DFT results

HSE06 gives Cu on the Ir site (site 4 of 4) in VIr$_{8}$Ni$_{2}$ in P$\bar{1}$, No. 2 (1/24 substitution) (remark: doubtful: it includes the strain energy of another functional's geometry) a ΔE$_{sub}$ of 0.63 eV.